r2SCAN+rVV10 with HSE06 band edges predicts that GaP(110) [F-43m] on top of C(110) [Fd-3m], coincidence cell 3 has a valence band step from C to GaP of -0.241 eV and a conduction band step from C to GaP of -3.33 eV.